We ran PBEsol on the neutral Pd vacancy (V_Pd) (site 3 of 3) in Pd4Ca2Ge3Si (P-4m2) (30 atoms per supercell) and found that its electronic density of states near the Fermi level (within about 0.4 eV) is 0.473 states/eV per atom.
We ran PBEsol on WNbTaSi6 (100) (Fmm2) (9.2 Å thick film) and found that its theoretical E_gap is 0.00 eV.